Computed values

tetragonal RbGeF5 (P4/mmm) was studied in r²SCAN, where its valence-band separation Ev1 − Ev2 equals 0.52 eV.
hexagonal yttrium nitride (P63/mmc) was studied in r²SCAN, where its valence-band separation Ev1 − Ev2 equals 1.20 eV.
Rb3Ho2YSe6 (C2/m) was studied in r2SCAN+rVV10, where its valence-band separation Ev1 − Ev2 equals 0.00 eV.
Within r2SCAN+rVV10, tetragonal cesium sodium holmium iodide (Cs2NaHoI6) (I4/m) is found to have a valence-band separation Ev1 − Ev2 of 0.00 eV.